Calculated properties

[ωB97X-D3(BJ)] MoI4 + HI → MoHI5 (gas phase, oxidative addition): distance in the product between the formerly bonded I and H atoms = 2.32 Å, I-H Mayer BO (cleaved bond, product) = 0.05, product Mo-I bond length (bond formed by the reaction) = 2.66 Å, Mayer bond order (MBO) of the newly formed Mo–I bond in the product = 1.15, product Mo-H bond length (bond formed by the reaction) = 1.63 Å, Mayer bond order (MBO) of the newly formed Mo–H bond in the product = 0.75
[ωB97X-D3(BJ)] the reactant complex of the gas-phase oxidative addition MoHCp(CO)2 + HI → MoH2CpI(CO)2, singlet: r(I–H) of the scissile bond = 1.62 Å, I-H Mayer bond order (bond broken by the reaction) = 0.94, d(Mo–I) for the bond formed by the reaction = 2.73 Å, Mayer bond order of the new Mo–I bond made by the reaction = 0.61, d(Mo–H) for the bond formed by the reaction = 3.53 Å, Mayer bond order of the new Mo–H bond made by the reaction = 0.00